Computed values

monoclinic HZO (HfZrO$_{4}$) (space group No. 7), F-for-O substitution (FO), polar orthorhombic phase, Hf and Zr in alternate (001) planes, charge 0, spin 1/2, on the O site with 1 Hf and 2 Zr at a mean 2.11 Å, about C1 symmetry, nucleus: Zr with 6 O at 2.11 to 2.39 Å and 1 F at 2.20 Å, with the most spin | DD-PBE0 on HSE06 geometries (remark: not checked against measurements) | quadrupole coupling eQVzz/h of ⁹¹Zr 24.6 MHz
monoclinic zirconia (space group No. 14), Al-for-Zr substitution (AlZr), charge 0, spin 1/2, about C1 symmetry, nucleus: Zr with 7 O at 2.04 to 2.30 Å, 4.77 Å from the atom with the most spin | PBEsol on HSE06 geometries (remark: a lower, rearranged state exists) | quadrupole coupling eQVzz/h of ⁹¹Zr -27.9 MHz | net spin on the atom (in its Voronoi cell) 0.001 electrons